First-principles data

With LDA on r²SCAN+rVV10 geometries, we obtain for a free-standing (-111) film of 6 cation layers cut from monoclinic (P21/c) Hf0.5Zr0.5O2 (Hf and Zr in alternate planes, bare, doped with 2 Lu for Hf and 1 O vacancy per 44 Å² cell, dopants in the second cation layer) (remark: the same calculation in r2SCAN+rVV10 missed its lab check; includes a move of the O vacancy to the surface) a segregation energy from the film's middle (negative if favorable) of -0.615 eV per Lu.

Calculations on a free-standing (110) film of 6 cation layers cut from rutile (P42/mnm) TiO2 (2×1 cell, bare, doped with 2 Lu for Ti and 1 O vacancy per 38 Å² cell, dopants in the second cation layer) with LDA on r²SCAN+rVV10 geometries (remark: the same calculation in r2SCAN+rVV10 missed its lab check) yield a segregation energy from the film's middle (negative if favorable) of -0.376 eV per Lu.